Compound  Space group  Case  Functional  Remark  Result
Hf1 Te1  I41md, #109  shear strain of +2.25% between the [110] and [001] directions  DFT (r2SCAN)  -  lowest optical phonon at the zone centre (negative if imaginary) 92.83 cm⁻¹
Cd1 Ge1 In2 Sr1  I4mm, #107  -  SevenNet-l3i5 (machine-learned potential)  doubtful: it relaxed to a cell whose proportions differ from the given one's by over 8%  lowest optical phonon at the zone centre (negative if imaginary) 28.75 cm⁻¹
Cd1 Mg3 S6 Zn2  P3m1, #156  -  PET-MAD-S 1.6+D3(BJ) (machine-learned potential)  -  lowest optical phonon at the zone centre (negative if imaginary) 33.13 cm⁻¹; mean lattice thermal conductivity at 300 K 9.633 W/(m K); lattice thermal conductivity across the c axis at 300 K 12.20 W/(m K); lattice thermal conductivity along the c axis at 300 K 4.494 W/(m K); mean lattice thermal conductivity at 300 K with a single isotope of each element 10.06 W/(m K)
P5 Ta3  Cmcm, #63  +1.5% (010) biaxial strain  PET-MAD-S 1.6 (machine-learned potential)  -  lowest optical phonon at the zone centre (negative if imaginary) 41.19 cm⁻¹
monoclinic AgCNS  -  shear strain of +1.5% between the [010] and [100] directions  DFT (PBEsol)  -  lowest optical phonon at the zone centre (negative if imaginary) 29.02 cm⁻¹; mean electronic relative permittivity 5.065; long-wavelength refractive index (mean over directions) 2.251
S1 Te5 Zn6  Cm, #8  +1% (001) biaxial strain  r²SCAN+D3(BJ)  -  lowest optical phonon at the zone centre (negative if imaginary) 36.00 cm⁻¹
Ga1 Ti3 Zn2  Cmmm, #65  -  DFT (r2SCAN)  -  lowest optical phonon at the zone centre (negative if imaginary) 125.9 cm⁻¹
calcium indate (CaIn2O4)  Fd-3m, #227  -1.2% (001) biaxial strain  SevenNet-0 (machine-learned potential)  -  lowest optical phonon at the zone centre (negative if imaginary) 80.54 cm⁻¹